Simulation summary

Formula & Space group & Functional & Theoretical Eg [eV] \\
\hline
CoAlCl6 & C2 & GW (G0W0@r2SCAN) & 3.89 \\